Calculated properties

At the rev-vdW-DF2 level, adsorbed MoO$_{2}$I$_{2}$ on Mo(321) with preadsorbed CH$_{3}$ at 7.2 per nm² (supercell area of 1.11 nm²) (remark: this method missed its lab check on clean surfaces; the layer rearranges into a higher form than its reference, and a lower one may exist; it may split as it lands; the search may have missed a lower arrangement of the layer) shows a change in adsorption energy from the clean surface (positive if weaker) of 3.27 eV. According to RPBE//rev-vdW-DF2, TaBr5 adsorbed on Si-terminated TaSi2(10-12) precovered with 11.8 Si per nm² (1.53 nm² cell) (remark: the same calculation in rev-vdW-DF2 missed its lab check on clean surfaces; an adsorbed state may be short-lived; the clean surface was searched harder than the layer) has a change in adsorption energy from the clean surface (positive if weaker) of 0.29 eV. At the RPBE//rev-vdW-DF2 level, SiH$_{3}$SiH$_{2}$ on the Si-terminated (111) facet of TiSi$_{2}$ (C54 structure) after preadsorption of 1.7 C$_{6}$H$_{6}$ per nm² (supercell area of 1.82 nm²) (remark: the same calculation in rev-vdW-DF2 missed its lab check on clean surfaces; the clean surface's cell may differ in width) shows a change in adsorption energy from the clean surface (positive if weaker) of 0.18 eV. At the r²SCAN+rVV10//rev-vdW-DF2 level, ZnCl$_{2}$(ads) on Zn-precovered Ru(0001) with an Zn areal density of 15.7 × 10^14 cm⁻² (supercell area of 1.02 nm²) (remark: the same calculation in rev-vdW-DF2 missed its lab check on clean surfaces; an adsorbed state may be short-lived) shows a change in adsorption energy from the clean surface (positive if weaker) of 1.01 eV. According to r²SCAN+rVV10//rev-vdW-DF2, SiH4 adsorbed on Si-terminated IrSi(011) (axes b < a < c) precovered with 4.4 PF3 per nm² (supercell area of 1.57 nm²) (remark: the same calculation in rev-vdW-DF2 missed its lab check on clean surfaces; an adsorbed state may be short-lived) has a change in adsorption energy from the clean surface (positive if weaker) of 0.02 eV. According to r²SCAN+rVV10//rev-vdW-DF2, Al(CH$_{3}$)$_{2}$Cl on Al/Ni-terminated NiAl(110) + 1.2 iPr-amd/nm² precoverage (1.64 nm² cell, iPr-amd: N,N'-diisopropylacetamidinate) (remark: the same calculation in rev-vdW-DF2 missed its lab check on clean surfaces; the clean surface's cell may differ in width) has a change in adsorption energy from the clean surface (positive if weaker) of 0.10 eV. At the RPBE//rev-vdW-DF2 level, CH2 adsorbed on Ir(111) precovered with 2.5 Me-amd per nm² (1.61 nm² cell, Me-amd: N,N'-dimethylacetamidinate) (remark: the same calculation in rev-vdW-DF2 missed its lab check on clean surfaces; an adsorbed state may be short-lived; the clean surface's cell may differ in width) shows a change in adsorption energy from the clean surface (positive if weaker) of 0.06 eV. At the optB88-vdW//rev-vdW-DF2 level, Si$_{2}$H$_{6}$/NbSi$_{2}$(10$\bar{1}$2) (Si-terminated, Si precoverage 13.7 nm⁻²) (supercell area of 1.53 nm²) (remark: the same calculation in rev-vdW-DF2 missed its lab check on clean surfaces; an adsorbed state may be short-lived; it may split as it lands; the layer has a lower arrangement that the search missed; it binds differently on the clean surface) shows a change in adsorption energy from the clean surface (positive if weaker) of 0.28 eV. According to RPBE//rev-vdW-DF2, SiH$_{3}$CH$_{3}$/Mo$_{3}$Si(110) (Si-terminated, Si precoverage 17.7 nm⁻²) (supercell area of 1.35 nm²) (remark: the same calculation in rev-vdW-DF2 missed its lab check on clean surfaces; the search may have missed a lower arrangement of the layer; it binds differently on the clean surface) has a change in adsorption energy from the clean surface (positive if weaker) of 0.97 eV. At the r²SCAN+rVV10//rev-vdW-DF2 level, atomic I adsorbed on Co/Si-terminated CoSi(100) precovered with 1.9 (Cp) per nm² (1.56 nm² cell) (remark: the same calculation in rev-vdW-DF2 missed its lab check on clean surfaces; the slab's lower magnetic state isn't used; the clean surface's cell may differ in width) shows a change in adsorption energy from the clean surface (positive if weaker) of -0.08 eV. At the optB88-vdW//rev-vdW-DF2 level, CH$_{3}$CH$_{2}$O adsorbed on Rh(111) precovered with 1.3 hfac per nm² (1.57 nm² cell, hfac: hexafluoroacetylacetonate) (remark: the same calculation in rev-vdW-DF2 missed its lab check on clean surfaces; the clean surface's cell may differ in width) shows a change in adsorption energy from the clean surface (positive if weaker) of -0.28 eV. According to r²SCAN+rVV10//rev-vdW-DF2, SiH$_{3}$SiH$_{2}$* on CoSi$_{2}$(111) (Si-terminated) with 9.0 Cl per nm² pre-adsorbed (supercell area of 1.12 nm²) (remark: the same calculation in rev-vdW-DF2 missed its lab check on clean surfaces; the layer rearranges into a higher form than its reference, and a lower one may exist; an adsorbed state may be short-lived; a bond is so stretched that an adsorbate may be little more than its pieces; may include a further rebuilding of the surface; the clean surface was searched harder than the layer) has a change in adsorption energy from the clean surface (positive if weaker) of 2.04 eV. At the optB88-vdW//rev-vdW-DF2 level, H2 adsorbed on Al/Sc-terminated Al3Sc(111) precovered with 8.6 Cl per nm² (1.16 nm² cell) (remark: the same calculation in rev-vdW-DF2 missed its lab check on clean surfaces; it binds differently on the clean surface) shows a change in adsorption energy from the clean surface (positive if weaker) of 0.19 eV. According to optB88-vdW//rev-vdW-DF2, atomic Si adsorbed on Ni-terminated δ-Ni2Si(100) (axes b < a < c) precovered with 15.3 Si per nm² (supercell area of 1.05 nm²) (remark: the same calculation in rev-vdW-DF2 missed its lab check on clean surfaces; the surface itself rearranges) has a change in adsorption energy from the clean surface (positive if weaker) of 0.78 eV. According to r²SCAN+rVV10//rev-vdW-DF2, SiH2I2 adsorbed on Si-terminated NiSi2(111) precovered with 15.6 Ni per nm² (1.15 nm² cell) (remark: the same calculation in rev-vdW-DF2 missed its lab check on clean surfaces; an adsorbed state may be short-lived; it may split as it lands; it binds differently on the clean surface) has a change in adsorption energy from the clean surface (positive if weaker) of -2.53 eV. At the RPBE//rev-vdW-DF2 level, Si$_{3}$H$_{8}$ on Ni/Si-terminated NiSi(111) with preadsorbed acac (1.9 nm⁻²) (1.54 nm² cell, acac: acetylacetonate) (remark: the same calculation in rev-vdW-DF2 missed its lab check on clean surfaces; an adsorbed state may be short-lived; the clean surface's cell may differ in width) shows a change in adsorption energy from the clean surface (positive if weaker) of 0.22 eV.